- dried amorphous SiO2 surface with strained, exposed Si and a free OH density of 1.4 nm⁻², Si atom (in Cl5Si2; bonded to 2 Cl and Si, and to O of the surface) of reacted Si2Cl6 (split into Cl5Si2 (on O) and Cl (on Si)), coverage 0.69 per nm²: r2SCAN ΔSCF on r2SCAN+rVV10 geometries (remark: not checked against measurements; one small patch, and a learned potential made the glass; the surface is metastable, as it has a lower form; other products may be lower) ΔBE(Si 2p3/2) vs. Si bonded to 3 Cl and Si in Si2Cl6(g) -0.63 eV, initial-state Si 2p3/2 CLS vs. Si with 3 Cl and one Si as nearest neighbors in Si2Cl6 vapor -0.09 eV, final-state contribution to the Si 2p3/2 core-level shift relative to Si bonded to 3 Cl and Si in gas-phase Si2Cl6 -0.54 eV